Calculated properties

| Compound | Symmetry | Case | Theory | Remark | Result |
|---|---|---|---|---|---|
| LuFe2Si2 | I4/mmm, tetragonal | (100) surface plane, thickness t = 7.7 Å | r2SCAN | - | net magnetic moment 0.76 μB/atom |
| MgPd6Zn5 | Cmmm, orthorhombic | (010) surface plane, thickness t = 6.1 Å | HSE06 | - | theoretical band gap 0.00 eV |
| In2AlN2As | Imm2, orthorhombic | neutral N-on-As antisite, pure-element reservoirs, 30-atom supercell | SevenNet-l3i5 (machine-learned potential) | - | formation energy -0.32 eV |
| In2SnS | I-42d, tetragonal | (110) surface plane, thickness t = 8.8 Å | HSE06 | - | theoretical smallest direct gap 1.192 eV |
| Pb4SnS4Se | C2, monoclinic | In dopant on a Sn site, on 1 of 5 sublattice sites | PET-OMAD-S (machine-learned potential) | - | substitution energy 0.06 eV |
| FrLi2As | Pmmn, orthorhombic | - | r2SCAN | - | mean electron effective mass 0.19 m_e |
| CaSc2Pd2 | P4/mbm, tetragonal | neutral Ca vacancy, 30-site supercell | r2SCAN+SOC | - | density of states within about 0.4 eV of the Fermi level 0.770 states/eV per atom |
| Ni8Ge | I4/mmm, tetragonal | neutral H interstitial defect, 27-site supercell | PBEsol | doubtful: the average over energy may be far from the value at the Fermi level itself, and can even change the other way | spin polarisation near the Fermi level -27.67 % |
| Ge7Si3C4 | Cm, monoclinic | - | HISS | - | density of states within about 0.4 eV of the Fermi level 0.089 states/eV per atom |
| AlIn3S4 | Pm, monoclinic | - | PET-MAD-S 1.6 (machine-learned potential) | doubtful: it relaxed to a cell whose proportions differ from the given one's by over 8% | formation energy -0.78 eV/atom |
| Ti2TaMo2 | R-3m, rhombohedral | (0001) surface plane, thickness t = 4.6 Å | HSE06 | - | theoretical band gap 0.00 eV |
| Si2C | Cm, monoclinic | N dopant on a C site (site 3 of 4), x_N = 25% | r2SCAN | - | density of states within about 0.4 eV of the Fermi level 0.121 states/eV per atom |
| Mg2Cd5Te7 | R3m, rhombohedral | Sb dopant on a Te site (site 6 of 7), on 1 of 21 sublattice sites | vdW-DF-cx | doubtful: the moment doesn't fit the electron count, so bands are partly filled on this k-mesh | theoretical widest gap near the Fermi level 0.704 eV; theoretical gap between filled and empty levels 0.000 eV |
| MnFeAl2 | Fm-3m, cubic | (110) surface plane, thickness t = 8.2 Å | optPBE-vdW | - | density of states within about 0.2 eV of the Fermi level 0.688 states/eV per atom; spin polarisation near the Fermi level -36.07 %; largest spin moment on one atom 2.861 μB |
| Pt2S3Se | - | nanosheet | LDA | - | electron affinity 4.74 eV |
| RbMgIrCl6 | P312 | neutral Rb interstitial, 27-atom cell, from the pure elements | PBEsol | - | formation energy -0.54 eV |